Computed values

Ar trapped at a vacancy of Sc in cubic scandium trialuminide [Pm-3m, cubic] was studied in DFT (r2SCAN) (remark: not checked against measurements; the small cell strains the interstitial, raising its energy), where its log10 of the vacancy concentration per host atom required to trap 50% of the Ar at 100 °C equals -52.1, its log10 of the vacancy concentration per host atom required to trap 50% of the Ar at 400 °C equals -28.5 and its log10 of the vacancy concentration per host atom required to trap 50% of the Ar at 800 °C equals -17.6.